At the DFT (r2SCAN) level, the (10-10) surface of TiCu2 (space group P63/mmc) (8.3 Å film) shows a DOS near E_F (about ±0.2 eV) of 0.726 states/eV per atom, a spin polarization around the Fermi energy of -3.30 % and a maximum spin magnetic moment on a single atom of 1.297 μ_B.

According to hybrid DFT (HSE06), Al-site Ge (Ge_Al) (site 1 of 5) in trigonal ScAl₅N₆ (scandium aluminum nitride) (space group P3m1, No. 156) (1 in 20) has a calculated largest E_g near the Fermi energy of 2.894 eV, a calculated gap between the highest occupied and lowest unoccupied levels of 0.708 eV, a total spin moment per cell of 1 μ_B and a maximum spin magnetic moment on a single atom of 0.092 μ_B.

At the DFT-PBEsol level, Br-site Se (Se_Br) in trigonal Ba₂H₃Br (space group P-3m1, No. 164) (1 in 9) (remark: doubtful: the k-mesh, or the interpolation on it, may be too coarse) shows a total spin moment per cell of 0.477 μ_B and a maximum spin magnetic moment on a single atom of 0.046 μ_B.

At the DFT (r2SCAN) level, neutral P on the Bi site (P_Bi) in tetragonal Ga₂PBi (space group I-42d, No. 122) (32-atom cell, from the pure elements) shows a ΔE_f of -0.53 eV.

At the DFT-PBEsol level, a (110) film of NiSe (about 9 Å thick, with Te for the outermost Se) shows a mean distance to the closest neighbouring atom of 2.253 Å, a height difference Δz between the highest and lowest atoms of 8.822 Å and a nearest-neighbour separation between a substitutional atom and the host film of 2.427 Å.

At the hybrid DFT (HSE06) level, hexagonal Ta₂BP (space group P6₃/mmc, No. 194) shows a DOS near E_F (about ±0.4 eV) of 0.174 states/eV per atom.

At the hybrid DFT (HSE06) level, orthorhombic intermetallic FrPbBi(100) (space group Imm2, No. 44) (10.3 Å film) shows a calculated bandgap of 0.91 eV.

According to r²SCAN+D3(BJ)-ATM, a neutral H interstitial in Zr4C3Si (space group P63/mmc) (64-atom cell) (remark: doubtful) has a DOS near E_F (about ±0.4 eV) of 0.200 states/eV per atom.

According to PBEsol+SOC, trigonal Rb₂LiTiCl₆ (rubidium lithium titanium chloride) (space group P-3m1, No. 164) has a maximum spin magnetic moment on a single atom of 0.851 μ_B and a magnitude of the largest atomic orbital magnetic moment of 0.068 μ_B.

At the hybrid DFT (HSE06) level, the (100) facet of orthorhombic SrPd₂Sb (strontium palladium antimonide) (space group Pnma, No. 62) (3.9 Å film) shows a DOS near E_F (about ±0.2 eV) of 0.745 states/eV per atom.

According to hybrid DFT (HSE06), a neutral Zr vacancy (V_Zr) (next to 2 Ge and 4 Si) in monoclinic Zr₃GeSi (space group C2/m, No. 12) (30-atom cell, from the pure elements) (remark: doubtful: it includes the strain energy of another functional's geometry) has a ΔE_f of 4.30 eV.

According to HSE12, a (110) slab of intermetallic Fe₄IrAl₅ (about 8 Å thick, with Zn for the outermost Al) has a DOS near E_F (about ±0.2 eV) of 0.217 states/eV per atom, a spin polarization around the Fermi energy of -1.16 % and a maximum spin magnetic moment on a single atom of 3.149 μ_B.

At the DFT (r2SCAN) level, the (010) facet of monoclinic YInSe₃ (yttrium indium selenide) (space group P2₁/m, No. 11) (6.2 Å film) shows a γ_surf of 0.57 J/m².

According to rVV10, a sheet of NiS6F2 (space group C2/m) (1 layer) (remark: not the ground state) has an E_vac − E_VBM of 5.68 eV.

According to DFT-PBEsol, cubic intermetallic SrCaAuAg (space group F-43m, No. 216) has an atomic volume of 25.4 Å3/atom.

According to DFT-PBEsol, the (11-20) facet of trigonal LaLuO₃ (lanthanum lutetium oxide) (space group P3m1, No. 156) (3.7 Å film) has a calculated min. direct gap of 3.031 eV. Measurements on bulk LaLuO3 (perovskite, Pnma) find an optical gap of 5.6 eV.